Relaxed structures from a DFT study of these cases:
- C on O's site with added H near the interface of amorphous SiO2 on amorphous InGaZnO4 (model 2)
- C on O's site near the interface of amorphous SiO2 on amorphous InGaZnO4 (model 2)

They can include metastable forms and reference structures, such as a clean host or a free molecule. Learned potentials proposed many of the starting structures, and made any amorphous part.

A periodic cell (CGa20HIn20O149Si35Zn20, charge +3), relaxed in r2SCAN:
246
Lattice="11 0 0 0 11 0 0 0 26.7144" pbc="T T T"
O 6.97 1.27 0.067
O 3.478 8.956 0.132
In 10.945 9.108 0.091
Zn 8.96 1.097 0.236
Zn 10.733 3.416 0.419
O 7.299 3.764 0.393
O 6.668 6.741 0.697
O 6.874 9.314 0.99
Zn 5.922 10.966 0.959
Ga 2.609 10.398 1.087
O 9.718 10.587 1.207
Zn 2.651 7.553 1.271
O 9.827 7.84 1.342
Zn 2.348 2.588 1.482
Zn 10.944 6.268 1.521
O 9.677 2.408 1.735
O 3.92 6.191 1.704
O 1.072 4.062 1.83
O 1.375 9.152 1.793
H 4.407 3.655 1.883
O 4.306 10.699 1.885
O 9.121 5.277 1.981
O 1.818 0.862 2.061
Zn 10.837 0.823 2.18
In 8.58 9.159 2.367
In 7.953 3.356 2.524
O 3.77 3.4 2.573
In 5.722 6.585 2.56
O 6.64 0.611 2.895
O 1.246 6.7 2.918
C 6.453 1.803 3.167
In 2.804 5.31 3.233
O 7.415 7.61 3.362
In 0.078 3.604 3.596
O 6.816 5.061 3.626
Ga 1.33 8.435 3.622
Ga 4.424 10.039 3.613
Ga 8.62 5.977 3.694
O 3.217 8.624 3.658
Zn 1.904 0.706 4.122
O 0.205 1.603 4.054
Zn 4.814 2.309 4.091
O 8.583 10.375 4.068
O 3.78 0.58 4.433
O 9.263 4.096 4.373
O 4.445 6.242 4.418
O 0.797 9.989 4.596
O 9.706 6.975 4.746
O 1.653 4.454 4.825
Zn 10.182 0.176 4.947
Zn 7.024 8.223 5.14
O 5.211 9.173 5.095
Ga 5.789 5.053 5.267
Ga 3.679 7.766 5.335
O 4.502 3.676 5.396
Ga 7.53 0.023 5.519
O 1.639 7.742 5.54
O 8.862 1.24 5.976
O 6.095 1.036 6.091
Ga 2.78 3.692 6.095
O 6.538 6.608 6.238
O 2.494 1.854 6.314
In 0.009 6.514 6.264
In 9.144 3.317 6.37
O 7.07 4.12 6.376
O 7.777 9.41 6.427
In 4.156 0.357 6.522
Ga 1.07 9.487 6.455
O 0.062 0.08 6.966
O 3.925 7.078 7.031
O 2.77 9.858 7.109
O 9.526 5.281 7.251
Ga 1.031 1.568 7.429
Zn 6.416 2.514 7.39
O 0.026 3.099 7.366
Ga 7.697 5.667 7.393
O 10.772 8.422 7.462
Zn 5.673 7.625 7.683
Ga 8.929 8.844 7.738
O 2.92 4.314 7.795
Zn 9.25 0.75 7.937
O 8.235 2.434 8.215
O 1.036 6.174 8.197
Ga 2.967 6.155 8.32
O 8.094 7.355 8.389
O 4.431 0.625 8.563
Zn 0.059 4.524 8.755
Zn 3.403 2.727 8.86
O 8.612 10.192 8.919
O 5.447 3.037 8.961
O 5.486 8.842 9.035
O 1.802 1.554 9.085
O 7.206 5.16 9.133
In 3.562 9.734 9.124
Ga 0.643 7.888 9.277
O 2.572 7.801 9.52
O 4.267 5.89 9.703
Ga 8.699 6.186 9.866
O 10.017 1.496 9.981
Ga 8.62 2.798 9.968
Ga 5.617 4.61 9.955
O 0.576 9.652 10.036
O 9.536 4.44 10.233
O 10.264 7.19 10.23
In 5.212 1.321 10.443
Zn 9.87 10.515 10.383
Ga 0.729 2.002 10.489
In 6.95 8.913 10.493
O 3.793 2.826 10.809
O 1.051 3.837 10.767
O 3.535 10.647 11.025
Ga 3.761 7.095 11.136
O 7.375 2.161 11.161
O 7.879 7.097 11.24
O 6.08 10.664 11.353
Ga 2.712 3.957 11.673
O 8.658 9.713 11.683
O 5.876 4.757 11.768
In 1.633 10.143 11.754
O 5.362 7.913 11.861
Zn 10.609 4.67 11.972
O 0.883 1.117 12.069
O 3.03 5.711 12.213
O 2.775 8.297 12.248
In 9.654 7.922 12.348
In 7.526 0.4 12.606
Zn 6.896 3.405 12.702
O 10.857 6.32 12.821
In 6.7 6.383 12.837
In 4.406 9.675 12.796
Zn 1.526 7.086 13.18
O 0.355 9.066 13.279
O 2.541 3.436 13.413
O 6.118 1.891 13.531
O 8.089 4.74 13.504
O 10.343 3.484 13.598
O 9.055 0.776 13.816
O 2.471 10.507 13.785
In 0.917 2.097 13.901
O 8.18 7.533 13.884
O 5.688 10.513 14.174
In 3.463 5.056 14.292
O 5.268 6.222 14.418
Si 1.166 9.861 14.484
Si 9.171 4.112 14.573
Si 5.598 1.018 14.811
O 0.191 0.076 14.977
O 2.189 6.523 15.049
Si 9.544 0.008 15.126
O 4.122 1.482 15.275
O 8.939 9.533 15.259
O 8.301 3.023 15.394
Si 8.184 8.121 15.395
O 4.045 8.245 15.625
O 1.619 2.467 15.73
O 9.831 5.056 15.725
Si 5.304 7.224 15.737
O 6.618 8.12 15.835
O 1.463 8.927 15.75
O 6.61 1.169 16.071
Si 2.537 7.767 16.059
Si 3.132 2.384 16.172
O 3.857 3.953 16.156
O 9.208 0.798 16.48
Si 8.009 1.876 16.492
O 8.955 7.314 16.537
O 5.066 6.193 16.958
Si 9.391 5.859 17.074
Si 4.63 4.713 17.436
O 2.535 7.471 17.624
O 3.126 1.918 17.698
O 5.899 3.846 17.835
O 8.155 5.126 17.815
O 8.03 2.468 17.982
O 10.541 6.088 18.18
O 0.703 0.748 18.427
Si 7.395 3.861 18.466
O 3.611 4.792 18.656
Si 1.976 1.73 18.816
Si 2.546 7.878 19.195
O 1.361 3.149 19.277
O 9.822 9.728 19.267
O 2.945 9.421 19.435
Si 10.806 0.008 19.575
Si 10.833 6.5 19.728
O 1.097 7.496 19.768
O 2.843 1.036 20.001
O 3.613 7.005 20.018
O 7.389 3.895 20.069
Si 3.768 5.414 20.155
O 9.865 1.078 20.376
O 9.66 7.368 20.447
O 0.105 5.116 20.542
Si 2.506 10.546 20.524
Si 9.259 8.929 20.607
O 0.909 10.459 20.642
Si 1.235 3.959 20.67
O 5.233 5.205 20.727
O 2.638 4.689 21.046
O 7.667 8.965 20.975
Si 6.506 4.436 21.307
Si 9.337 0.52 21.811
O 0.943 2.843 21.81
O 7.716 0.451 21.946
O 9.773 9.912 21.861
O 3.139 10.368 21.975
O 5.937 3.192 22.175
O 7.377 5.482 22.15
Si 7.199 9.912 22.23
O 5.61 9.745 22.315
O 9.984 1.454 22.964
Si 4.366 10.508 22.98
Si 0.411 2.193 23.166
O 4.846 1.018 23.288
O 9.628 4.908 23.356
Si 8.278 5.829 23.429
O 8.915 7.331 23.398
Si 5.34 2.526 23.488
O 7.771 9.604 23.737
O 1.356 1.119 23.971
O 4.003 3.291 24.086
O 0.428 3.375 24.281
O 0.975 5.915 24.29
Si 10.782 4.832 24.447
Si 8.853 8.6 24.396
O 3.875 9.84 24.373
O 6.481 2.659 24.65
O 7.485 5.534 24.781
O 3.207 7.255 24.878
O 10.235 9.232 24.904
Si 2.079 6.233 25.427
Si 4.003 8.587 25.364
O 5.589 8.301 25.512
Si 1.219 1.139 25.584
Si 3.507 3.403 25.6
O 8.176 8.024 25.803
O 2.802 4.819 25.897
O 10.223 4.904 26.015
O 2.415 2.243 26.149
O 10.804 1.66 26.2
Si 6.397 2.731 26.252
O 1.544 10.708 26.26
O 4.792 3.049 26.6
In 8.275 5.601 26.647
Si 6.765 8.136 26.575
O 1.287 6.893 26.701

A periodic cell (CGa20HIn20O149Si35Zn20, net moment 1 μB), relaxed in r2SCAN:
246
Lattice="11 0 0 0 11 0 0 0 26.7144" pbc="T T T"
In 0.083 9.024 0.034
O 7.12 1.494 0.081
In 8.478 5.923 0.083
Zn 9.136 1.161 0.226
O 3.551 9.02 0.155
O 7.387 4.022 0.376
Zn 10.771 3.57 0.572
O 6.744 7.029 0.754
O 6.873 9.617 0.913
O 9.824 10.519 0.96
Ga 2.642 10.501 1.118
Zn 2.705 7.528 1.241
O 9.779 7.724 1.193
Zn 6.1 0.41 1.293
Zn 2.271 2.526 1.628
O 3.99 6.189 1.72
O 4.32 0 1.817
O 9.723 2.442 1.815
O 1.477 9.183 1.805
H 4.409 3.613 1.871
O 1.11 4.077 2.04
O 9.097 5.306 2.093
O 1.705 0.832 2.19
In 8.551 9.143 2.202
Zn 10.646 0.65 2.441
In 7.912 3.436 2.443
Zn 10.713 6.541 2.383
O 3.76 3.384 2.56
In 5.748 6.71 2.604
O 1.503 6.845 2.913
C 6.581 1.922 3.097
In 2.832 5.256 3.251
O 7.539 7.623 3.444
Ga 4.603 10.247 3.508
O 9.084 10.667 3.506
O 6.742 5.102 3.644
Ga 1.65 8.585 3.635
In 10.981 3.521 3.707
O 3.542 8.752 3.725
O 6.401 10.084 3.802
Ga 8.492 5.935 3.852
Zn 4.9 2.29 3.996
Ga 7.524 0.608 4.146
Zn 1.909 0.775 4.32
O 0.156 1.579 4.263
O 9.127 4.058 4.41
O 4.425 6.286 4.418
O 10.083 6.706 4.409
O 3.843 0.605 4.512
O 0.925 9.978 4.639
O 1.556 4.554 4.973
Zn 6.906 8.638 5.134
Zn 10.077 0.027 5.197
O 4.413 3.672 5.304
Ga 5.697 5.113 5.289
O 1.784 7.735 5.545
Ga 3.715 7.721 5.485
O 8.562 1.262 5.588
O 5.024 9.01 5.997
Ga 2.731 3.561 6.107
In 0.222 6.305 6.116
O 6.638 6.714 6.114
O 8.339 9.527 6.105
O 2.345 1.746 6.302
O 6.075 0.999 6.42
In 8.978 3.183 6.364
O 6.932 4.183 6.424
Ga 1.083 9.432 6.481
In 4.256 0.075 6.564
O 3.973 6.654 7.046
O 10.974 10.925 6.958
O 9.499 5.266 7.099
Zn 7.76 0.307 7.215
O 10.872 3.008 7.331
Ga 7.684 5.751 7.322
O 2.676 9.831 7.284
Ga 0.85 1.461 7.422
Zn 6.18 2.647 7.412
Zn 5.565 7.734 7.5
O 10.86 8.271 7.453
Ga 9.042 8.802 7.599
O 2.877 4.072 7.849
O 8.08 2.249 8.117
O 1.049 6.027 8.155
Ga 2.958 5.907 8.355
O 8.179 7.364 8.353
Zn 10.891 4.483 8.607
O 4.327 0.596 8.665
O 8.346 10.1 8.781
Zn 3.309 2.467 8.881
O 1.606 1.444 9.096
O 5.39 3.024 9.102
O 7.148 5.222 9.078
O 5.394 8.701 9.081
Ga 0.645 7.78 9.232
In 3.513 9.671 9.204
O 2.542 7.701 9.547
Ga 8.582 2.674 9.814
O 4.118 5.708 9.834
Ga 8.676 6.159 9.816
Ga 5.625 4.63 9.959
O 0.49 9.547 10.036
Zn 9.827 10.559 9.99
O 9.469 4.368 10.131
O 9.939 1.487 10.195
O 10.305 7.037 10.232
In 7.025 8.953 10.299
In 5.199 1.294 10.499
Ga 0.667 1.989 10.552
O 3.608 2.592 10.872
O 1.015 3.799 10.878
O 7.346 2.15 11.112
Ga 3.667 7.055 11.143
O 3.486 10.558 11.098
O 7.857 7.12 11.179
O 6.095 10.601 11.346
O 8.736 9.734 11.514
Ga 2.712 3.9 11.687
O 5.876 4.729 11.787
In 1.546 10.1 11.752
Zn 10.559 4.679 11.904
O 5.264 7.836 11.893
O 0.899 1.084 12.124
In 9.645 7.944 12.243
O 2.956 5.67 12.26
O 2.669 8.244 12.278
In 7.662 0.407 12.42
Zn 6.923 3.378 12.682
In 6.677 6.41 12.78
In 4.376 9.609 12.8
O 10.748 6.297 12.858
Zn 1.442 7.021 13.182
O 0.281 9.059 13.313
O 6.182 1.811 13.478
O 2.606 3.4 13.462
O 8.086 4.742 13.514
O 10.345 3.468 13.612
O 9.006 0.753 13.843
O 8.148 7.595 13.829
O 2.438 10.464 13.815
In 0.949 2.101 13.908
O 5.584 10.455 14.227
In 3.476 5.072 14.272
O 5.29 6.205 14.432
Si 1.126 9.842 14.495
Si 9.179 4.112 14.568
Si 5.615 0.979 14.762
O 0.171 0.065 15.014
Si 9.527 0.006 15.143
O 2.164 6.489 15.083
O 4.165 1.543 15.236
O 8.934 9.531 15.328
O 8.29 3.054 15.425
Si 8.163 8.128 15.355
O 4.023 8.227 15.6
O 9.861 5.035 15.738
Si 5.301 7.233 15.719
O 1.641 2.459 15.758
O 6.604 8.142 15.823
O 1.423 8.898 15.766
O 6.608 1.159 16.049
Si 2.519 7.756 16.048
Si 3.172 2.415 16.144
O 3.877 3.993 16.168
O 9.202 0.82 16.492
Si 7.989 1.882 16.49
O 8.904 7.272 16.49
O 5.09 6.231 16.974
Si 9.408 5.86 17.062
Si 4.651 4.751 17.44
O 2.565 7.501 17.628
O 3.2 1.961 17.682
O 5.919 3.896 17.868
O 8.22 5.106 17.862
O 7.989 2.454 18
O 10.559 6.169 18.158
O 0.778 0.797 18.41
Si 7.412 3.868 18.501
O 3.644 4.844 18.672
Si 2.047 1.785 18.794
Si 2.582 7.93 19.187
O 1.429 3.202 19.264
O 9.887 9.794 19.256
O 3.002 9.47 19.425
Si 10.882 0.066 19.563
Si 10.864 6.562 19.709
O 1.129 7.56 19.762
O 2.915 1.093 19.979
O 3.645 7.064 20.023
O 7.41 3.934 20.109
Si 3.817 5.476 20.163
O 9.962 1.157 20.354
O 9.695 7.439 20.432
O 0.157 5.168 20.505
Si 2.584 10.607 20.515
Si 9.309 9.007 20.604
O 0.987 10.513 20.627
Si 1.288 4.01 20.662
O 5.29 5.294 20.728
O 7.72 9.077 20.971
O 2.685 4.751 21.05
Si 6.529 4.49 21.353
Si 9.424 0.611 21.792
O 1.008 2.884 21.787
O 9.849 9.998 21.831
O 7.799 0.572 21.878
O 3.233 10.453 21.956
O 5.894 3.258 22.181
Si 7.275 10.047 22.229
O 7.378 5.49 22.264
O 5.689 9.88 22.348
O 10.076 1.522 22.953
Si 4.421 10.616 23.014
Si 0.493 2.282 23.184
O 4.883 1.126 23.335
O 8.832 7.472 23.346
O 9.677 5.066 23.393
Si 8.304 5.939 23.512
Si 5.354 2.642 23.552
O 7.903 9.807 23.714
O 1.445 1.244 24.014
O 4.023 3.398 24.15
O 0.487 3.5 24.229
O 1.034 6.013 24.248
Si 8.915 8.723 24.378
O 3.886 9.953 24.377
Si 10.836 4.94 24.485
O 6.533 2.825 24.659
O 3.308 7.366 24.785
O 10.375 9.181 24.82
O 7.616 5.719 24.924
Si 2.142 6.394 25.364
O 5.64 8.433 25.446
Si 4.047 8.697 25.373
Si 1.302 1.28 25.642
Si 3.563 3.556 25.685
O 8.198 8.273 25.794
O 2.842 4.982 25.901
O 10.306 4.977 26.039
O 10.893 1.852 26.199
O 2.486 2.385 26.227
Si 6.509 2.947 26.277
O 1.639 10.836 26.27
O 4.891 3.239 26.626
O 1.376 7.161 26.562
Si 6.776 8.386 26.562

A periodic cell (CGa20HIn20O149Si35Zn20, charge +2, net moment 1 μB), relaxed in r2SCAN:
246
Lattice="11 0 0 0 11 0 0 0 26.7144" pbc="T T T"
O 1.391 7.005 0.048
Zn 9.006 0.938 0.093
O 6.938 1.109 0.068
In 0.069 9.002 0.136
O 7.388 3.568 0.239
O 3.673 9.118 0.207
Zn 10.605 3.38 0.485
O 6.65 6.686 0.649
Zn 5.83 10.792 0.837
O 6.877 9.21 1.046
O 9.782 10.457 1.04
Ga 2.603 10.62 1.136
Zn 2.835 7.649 1.305
O 9.955 7.736 1.493
O 9.525 2.179 1.623
Zn 2.123 2.75 1.68
O 4.014 6.192 1.736
Zn 0.187 6.269 1.691
O 4.294 0.105 1.848
O 1.517 9.254 1.795
O 0.734 4.28 1.902
O 8.805 5.135 1.91
H 5.429 3.809 2.045
O 1.66 0.948 2.148
In 8.654 9.145 2.341
Zn 10.655 0.732 2.398
In 7.993 3.176 2.431
In 5.766 6.7 2.566
O 1.626 6.934 2.904
C 5.936 3.651 3.004
O 3.118 3.351 3.181
In 2.908 5.39 3.378
O 7.562 7.393 3.515
Ga 4.605 10.349 3.529
O 6.212 4.84 3.619
Ga 8.755 5.901 3.594
Ga 1.627 8.684 3.618
O 3.537 8.873 3.745
O 9.034 10.734 3.656
O 6.407 10.134 3.814
In 0.047 3.972 3.9
O 0.195 1.924 4.131
Zn 4.64 2.524 4.114
O 10.415 6.21 4.241
Zn 1.97 1.068 4.267
O 8.932 4.002 4.268
O 4.452 6.43 4.471
O 3.947 0.744 4.558
O 0.991 10.179 4.588
Ga 7.588 0.068 4.964
Zn 10.31 0.414 5.074
Zn 6.743 8.439 5.127
O 1.571 4.796 5.213
Ga 3.645 7.843 5.507
O 1.734 7.887 5.528
Ga 5.504 5.252 5.574
O 4.42 3.723 5.729
O 8.713 1.343 5.781
O 4.998 9.051 6.025
O 8.13 9.498 6.003
In 0.236 6.405 6.189
O 6.523 6.769 6.223
O 6.273 0.918 6.34
O 2.275 1.862 6.277
Ga 2.633 3.682 6.279
In 8.995 3.357 6.388
O 6.941 4.282 6.401
Ga 1.069 9.579 6.44
In 4.348 0.093 6.58
O 10.963 0.045 6.913
O 9.462 5.402 6.926
O 3.924 6.637 7.003
Zn 6.135 2.738 7.303
Ga 7.707 5.846 7.331
O 2.684 9.917 7.257
O 10.869 3.121 7.415
O 10.801 8.395 7.364
Ga 0.834 1.551 7.458
Ga 8.978 8.918 7.536
Zn 7.974 0.648 7.581
Zn 5.462 7.776 7.596
O 2.637 4.171 8.053
O 8.037 2.492 8.174
O 1.001 6.177 8.213
O 8.182 7.46 8.328
Ga 2.921 6.053 8.422
O 4.382 0.692 8.612
O 8.394 10.2 8.748
Zn 0.264 4.432 8.827
Zn 3.321 2.535 8.914
O 5.355 3.127 9.01
O 1.64 1.467 9.101
O 7.202 5.285 9.071
O 5.356 8.835 9.092
Ga 0.618 7.901 9.216
In 3.454 9.797 9.212
O 2.54 7.784 9.517
O 4.218 5.867 9.781
Ga 8.719 6.24 9.815
Ga 8.608 2.818 9.881
Ga 5.659 4.702 9.928
O 0.524 9.67 9.979
O 9.934 1.551 10.124
Zn 9.805 10.594 10.068
O 9.511 4.47 10.173
O 10.28 7.204 10.235
In 6.931 8.941 10.407
In 5.263 1.399 10.472
Ga 0.664 1.987 10.548
O 1.017 3.837 10.778
O 3.658 2.658 10.876
O 7.341 2.203 11.108
Ga 3.716 7.116 11.148
O 3.457 10.645 11.094
O 7.849 7.134 11.188
O 6.065 10.679 11.326
O 8.681 9.762 11.514
Ga 2.704 3.938 11.667
O 5.885 4.767 11.753
In 1.535 10.134 11.756
Zn 10.538 4.686 11.945
O 5.313 7.923 11.881
O 0.867 1.116 12.123
O 2.993 5.7 12.215
In 9.628 7.977 12.273
O 2.694 8.284 12.251
In 7.596 0.427 12.477
Zn 6.896 3.419 12.699
O 10.769 6.331 12.821
In 6.681 6.421 12.801
In 4.349 9.679 12.803
Zn 1.464 7.043 13.146
O 0.287 9.088 13.28
O 2.511 3.445 13.422
O 6.151 1.861 13.483
O 8.071 4.765 13.516
O 10.32 3.49 13.598
O 9.022 0.746 13.817
O 8.149 7.595 13.835
O 2.436 10.482 13.807
In 0.903 2.11 13.927
O 5.615 10.497 14.185
In 3.449 5.062 14.272
O 5.257 6.215 14.405
Si 1.124 9.853 14.489
Si 9.155 4.122 14.574
Si 5.596 1.011 14.767
O 0.168 0.074 15
O 2.143 6.5 15.021
Si 9.523 10.999 15.13
O 4.135 1.544 15.231
O 8.936 9.522 15.307
O 8.276 3.034 15.392
Si 8.149 8.127 15.367
O 3.998 8.229 15.594
O 9.827 5.037 15.746
Si 5.276 7.233 15.709
O 1.404 8.894 15.745
O 1.617 2.458 15.759
O 6.58 8.145 15.797
O 6.595 1.161 16.042
Si 2.492 7.741 16.022
Si 3.142 2.398 16.164
O 3.828 3.984 16.161
O 9.193 0.808 16.473
Si 7.985 1.872 16.474
O 8.874 7.271 16.506
O 5.064 6.217 16.95
Si 9.371 5.854 17.079
Si 4.635 4.734 17.419
O 2.506 7.419 17.584
O 3.172 1.913 17.69
O 5.909 3.854 17.771
O 8.178 5.101 17.87
O 8.003 2.442 17.976
O 10.521 6.145 18.174
O 0.746 0.771 18.45
Si 7.376 3.835 18.462
O 3.664 4.804 18.677
Si 2.038 1.734 18.826
Si 2.546 7.883 19.135
O 1.446 3.163 19.289
O 2.929 9.439 19.312
O 9.853 9.759 19.307
Si 10.853 0.03 19.6
Si 10.845 6.521 19.723
O 1.116 7.507 19.757
O 2.905 1.019 20.005
O 3.639 7.057 19.971
O 7.307 3.832 20.063
Si 3.808 5.473 20.154
O 9.933 1.109 20.413
O 0.135 5.123 20.511
O 9.698 7.397 20.48
Si 2.558 10.513 20.478
O 0.965 10.461 20.649
Si 1.289 3.99 20.668
O 5.271 5.312 20.75
Si 9.312 8.962 20.659
O 2.671 4.76 21.049
O 7.73 9.011 21.064
Si 6.503 4.461 21.312
O 1.02 2.874 21.81
Si 9.427 0.559 21.86
O 9.855 9.947 21.899
O 3.236 10.191 21.885
O 7.808 0.498 22.024
O 7.484 5.458 22.089
O 5.868 3.291 22.224
Si 7.302 9.961 22.334
O 5.719 9.797 22.453
O 10.091 1.495 22.998
Si 4.378 10.514 22.953
O 4.678 1.086 23.088
Si 0.513 2.251 23.192
O 9.709 4.965 23.379
Si 8.324 5.831 23.402
O 8.899 7.355 23.382
Si 5.241 2.532 23.474
O 7.917 9.665 23.829
O 1.462 1.196 24.012
O 3.954 3.299 24.159
O 0.536 3.455 24.272
O 1.027 5.985 24.381
Si 8.946 8.573 24.441
O 3.904 9.92 24.387
Si 10.843 4.88 24.496
O 6.405 2.453 24.611
O 7.474 5.521 24.716
O 10.375 9.086 24.931
O 3.265 7.356 24.954
Si 4.077 8.691 25.407
Si 2.155 6.305 25.494
O 5.672 8.377 25.479
Si 1.244 1.219 25.625
Si 3.515 3.436 25.699
O 8.251 7.995 25.845
O 2.891 4.904 25.968
O 10.228 4.899 26.03
O 10.776 1.706 26.12
Si 6.375 2.564 26.215
O 2.349 2.369 26.275
O 1.614 10.788 26.271
O 4.816 2.982 26.611
In 8.227 5.479 26.596
Si 6.811 8.086 26.562

A periodic cell (CGa20HIn20O149Si35Zn20, charge -1), relaxed in r2SCAN:
246
Lattice="11 0 0 0 11 0 0 0 26.7144" pbc="T T T"
In 0.032 8.993 0.042
In 8.427 5.76 0.07
O 3.553 9.019 0.13
Zn 9.035 1.124 0.204
O 7.376 3.878 0.362
Zn 10.716 3.482 0.578
O 6.724 6.874 0.72
Zn 5.878 0.102 0.844
O 6.82 9.443 0.88
O 9.758 10.49 0.929
Ga 2.562 10.513 1.103
O 9.776 7.724 1.235
Zn 2.703 7.542 1.251
O 9.591 2.358 1.728
Zn 2.277 2.596 1.746
O 4.003 6.221 1.724
O 4.251 0.006 1.763
O 1.458 9.166 1.792
O 0.955 4.137 1.987
O 1.617 0.849 2.12
O 9.047 5.291 2.085
H 6.154 1.599 2.226
In 8.544 9.165 2.22
Zn 10.748 6.475 2.322
Zn 10.578 0.705 2.419
In 7.916 3.434 2.538
In 5.761 6.706 2.62
O 1.518 6.845 2.933
C 6.497 2.02 3.175
O 3.288 3.286 3.177
In 2.873 5.284 3.263
O 7.529 7.663 3.439
Ga 4.594 10.302 3.481
O 9.04 10.741 3.491
Ga 1.64 8.604 3.636
O 6.77 5.169 3.721
O 3.539 8.786 3.711
In 0.102 3.616 3.817
Ga 8.514 5.978 3.843
O 6.385 10.12 3.783
Zn 4.834 2.485 4.052
Ga 7.454 0.687 4.163
Zn 1.919 0.844 4.236
O 0.168 1.641 4.258
O 9.188 4.086 4.415
O 4.437 6.31 4.448
O 10.102 6.738 4.386
O 3.816 0.616 4.507
O 0.907 10.019 4.612
O 1.511 4.684 5.141
Zn 6.883 8.698 5.128
Zn 10.071 0.092 5.164
Ga 5.734 5.186 5.358
O 1.785 7.797 5.546
Ga 3.713 7.764 5.478
O 8.554 1.299 5.592
O 4.538 3.723 5.637
O 5.012 9.046 6.008
In 0.244 6.345 6.107
O 8.326 9.557 6.107
Ga 2.751 3.642 6.163
O 6.64 6.773 6.176
O 2.374 1.821 6.343
O 6.075 1.012 6.431
In 8.985 3.213 6.367
O 7.033 4.251 6.442
In 4.234 0.13 6.541
Ga 1.077 9.49 6.457
O 10.971 10.979 6.936
O 9.543 5.329 7.122
O 3.946 6.707 7.061
Zn 7.758 0.361 7.221
Zn 6.122 2.729 7.315
Ga 7.731 5.809 7.348
O 2.659 9.891 7.289
Ga 0.866 1.497 7.419
O 10.847 3.019 7.378
Zn 5.542 7.781 7.513
O 10.865 8.331 7.456
Ga 9.05 8.849 7.591
O 2.777 4.12 7.939
O 8.055 2.282 8.12
O 1.048 6.112 8.197
Ga 2.952 5.954 8.38
O 8.211 7.419 8.394
Zn 10.924 4.534 8.585
O 4.324 0.639 8.664
O 8.355 10.146 8.783
Zn 3.297 2.494 8.889
O 1.595 1.455 9.114
O 5.388 3.084 9.058
O 7.177 5.266 9.103
O 5.396 8.737 9.102
Ga 0.648 7.821 9.229
In 3.516 9.717 9.193
O 2.554 7.758 9.58
Ga 8.584 2.724 9.793
O 4.143 5.765 9.839
Ga 8.706 6.195 9.839
Ga 5.636 4.669 9.947
O 0.493 9.586 10.038
Zn 9.839 10.598 9.98
O 9.492 4.404 10.142
O 9.914 1.523 10.242
O 10.328 7.081 10.273
In 7.054 8.988 10.277
In 5.254 1.347 10.443
Ga 0.653 2.013 10.556
O 3.65 2.618 10.878
O 1.028 3.809 10.914
O 7.342 2.198 11.102
Ga 3.674 7.096 11.145
O 3.486 10.579 11.098
O 7.87 7.155 11.197
O 6.111 10.642 11.33
O 8.751 9.765 11.515
Ga 2.734 3.912 11.686
In 1.555 10.119 11.75
O 5.874 4.761 11.788
Zn 10.571 4.709 11.906
O 5.269 7.862 11.911
O 0.897 1.1 12.127
O 2.96 5.691 12.255
In 9.655 7.973 12.254
O 2.676 8.267 12.306
In 7.691 0.45 12.387
Zn 6.907 3.405 12.68
In 6.68 6.44 12.778
In 4.395 9.649 12.776
O 10.744 6.313 12.891
Zn 1.446 7.033 13.169
O 0.283 9.087 13.316
O 6.207 1.825 13.486
O 2.627 3.416 13.467
O 8.079 4.754 13.53
O 10.344 3.476 13.618
O 8.154 7.609 13.848
O 2.441 10.498 13.822
O 8.995 0.743 13.86
In 0.961 2.121 13.899
O 5.578 10.466 14.233
In 3.49 5.098 14.259
O 5.301 6.226 14.443
Si 1.134 9.864 14.495
Si 9.175 4.115 14.57
Si 5.625 0.989 14.757
O 0.175 0.078 15.028
O 2.172 6.499 15.082
Si 9.534 0.005 15.154
O 4.178 1.565 15.232
O 8.291 3.054 15.431
Si 8.168 8.132 15.374
O 8.96 9.524 15.364
O 4.027 8.24 15.629
Si 5.307 7.25 15.732
O 1.644 2.469 15.755
O 9.855 5.03 15.751
O 6.608 8.162 15.842
O 1.43 8.912 15.764
Si 2.518 7.764 16.047
O 6.61 1.154 16.054
Si 3.177 2.429 16.134
O 3.878 4.008 16.162
O 9.206 0.82 16.503
Si 7.991 1.877 16.488
O 8.888 7.261 16.514
O 5.101 6.241 16.985
Si 9.401 5.849 17.074
Si 4.651 4.759 17.433
O 2.542 7.492 17.627
O 3.202 1.963 17.672
O 5.914 3.894 17.858
O 8.224 5.093 17.891
O 7.983 2.443 18.001
O 10.563 6.154 18.161
O 0.777 0.791 18.403
Si 7.401 3.851 18.505
O 3.636 4.846 18.66
Si 2.05 1.778 18.783
Si 2.569 7.923 19.183
O 9.894 9.775 19.244
O 1.431 3.194 19.257
O 2.986 9.465 19.412
Si 10.877 0.058 19.552
Si 10.863 6.544 19.712
O 1.122 7.549 19.771
O 2.918 1.081 19.968
O 3.635 7.062 20.019
O 7.377 3.883 20.112
Si 3.81 5.473 20.151
O 9.943 1.139 20.339
O 9.688 7.422 20.424
O 0.157 5.152 20.507
Si 2.577 10.599 20.508
Si 9.309 8.992 20.591
O 0.98 10.517 20.622
Si 1.29 3.992 20.661
O 5.289 5.3 20.698
O 7.718 9.065 20.947
O 2.685 4.741 21.042
Si 6.494 4.459 21.344
Si 9.421 0.592 21.786
O 1.017 2.855 21.773
O 9.847 9.979 21.819
O 7.799 0.547 21.887
O 3.22 10.423 21.948
O 5.805 3.252 22.163
O 7.365 5.444 22.242
Si 7.271 10.019 22.218
O 5.683 9.869 22.311
O 10.079 1.508 22.934
Si 4.417 10.59 22.999
Si 0.502 2.258 23.179
O 4.856 1.103 23.317
O 8.816 7.414 23.317
O 9.659 5.008 23.379
Si 5.287 2.632 23.546
Si 8.287 5.882 23.496
O 7.885 9.744 23.7
O 1.441 1.218 24.009
O 3.943 3.354 24.147
O 0.504 3.485 24.207
O 0.987 6 24.265
Si 8.9 8.654 24.364
O 3.92 9.908 24.363
Si 10.812 4.901 24.483
O 6.476 2.827 24.63
O 3.252 7.338 24.768
O 10.353 9.122 24.805
O 7.581 5.657 24.894
Si 2.103 6.364 25.381
O 5.614 8.307 25.419
Si 4.029 8.642 25.359
Si 1.252 1.255 25.642
Si 3.506 3.511 25.699
O 8.186 8.171 25.764
O 2.813 4.956 25.903
O 10.269 4.913 26.025
O 10.818 1.804 26.138
O 2.414 2.365 26.248
O 1.592 10.794 26.235
Si 6.437 2.867 26.26
Si 6.762 8.216 26.524
O 4.833 3.161 26.605
O 1.358 7.135 26.585
O 6.993 1.361 26.684
